Computed values

HSE06 on r2SCAN geometries gives an O atom (bonded to 2 In and 2 Zn at 2.00 to 2.21 Å) in a-InGaZnO4 at a low density of 5.53 g/cm³ (defect-free quenched configuration #6) (remark: such values missed their lab check; a learned potential made the glass) a quadrupole coupling C_Q of ¹⁷O of 2.32 MHz.